First-principles data

Crystal & Symmetry & Theory & Compression modulus [GPa] \\
\hline
Sr2Mn2O5 & Pbam & r2SCAN & 123 \\